First-principles data

## SH-treated Ga dangling bond (N3 back-bonded) near the SiO$_{2}$/Al$_{0.25}$Ga$_{0.75}$N interface on the polar faces, 0.6 Å deep in Al$_{0.25}$Ga$_{0.75}$N, measured from interface 1, its cation face (0001) adjoining SiO$_{2}$
r2SCAN results
remark: one site in one model; the passivant also bonds to other atoms; its depth differs with its charge; this method missed its lab check
r(S-H) at charge 0: 1.361 Å
sulfur–hydrogen harmonic stretching wavenumber, charge state 0: 2412 1/cm
anharmonic S-H stretch LVM frequency, charge state 0: 2228 1/cm
harmonic S-D stretch wavenumber at charge state 0: 1732 1/cm
anharmonic S-D stretch wavenumber at charge state 0: 1639 1/cm

## SiO$_{2}$/Si$_{0.75}$Ge$_{0.25}$(110) interface with the Si$_{0.75}$Ge$_{0.25}$ strained to Si, Si dangling bond (backed by three Si, a centre of the Pb family) with added SH near the interface, d$_{int}$ = 0.8 Å (in Si$_{0.75}$Ge$_{0.25}$, from interface #2)
r2SCAN results
remark: one site in one model; this method missed its lab check
r(S-H) at charge 0: 1.331 Å
sulfur–hydrogen harmonic stretching wavenumber, charge state 0: 2761 1/cm
anharmonic S-H stretch LVM frequency, charge state 0: 2665 1/cm
harmonic S-D stretch wavenumber at charge state 0: 1983 1/cm
anharmonic S-D stretch wavenumber at charge state 0: 1933 1/cm

## Ge dangling bond (backed by two Ge and one Si) with added SH near the interface of SiO2 on relaxed Si0.25Ge0.75(001), d$_{int}$ = 0.5 Å (in Si$_{0.25}$Ge$_{0.75}$, from interface #2)
r2SCAN results
remark: one site in one model; its depth differs with its charge; this method missed its lab check
r(S-H) at charge 0: 1.342 Å
sulfur–hydrogen harmonic stretching wavenumber, charge state 0: 2685 1/cm
anharmonic S-H stretch LVM frequency, charge state 0: 2590 1/cm
harmonic S-D stretch wavenumber at charge state 0: 1928 1/cm
anharmonic S-D stretch wavenumber at charge state 0: 1879 1/cm